Simulation summary

| compound | space group | system | theory | result |
|---|---|---|---|---|
| (100) tetragonal W-Rh-Pt-Ni compound WRhPtNi surface | I-4m2 | 5.7 Å thin film | PBEsol | work function φ 5.07 eV |
| (010) orthorhombic cesium potassium carbide CsKC2 surface | Pnma | 14.6 Å thin film | HSE06 | electron affinity (EA) 0.70 eV |
| orthorhombic potassium sodium gold selenide KNaAu2Se2 | Amm2 | Au_K^×, 24-atom supercell, elemental reference states | r²SCAN | defect formation enthalpy ΔHf 2.35 eV |
| tetragonal Nb-Pd-Sn compound NbPd12Sn3 | P4/mmm | V_Pd^× (site 4 of 5), 32-atom supercell, elemental reference states | MACE-MPA-0 (machine-learned potential) | defect formation enthalpy ΔHf 1.67 eV |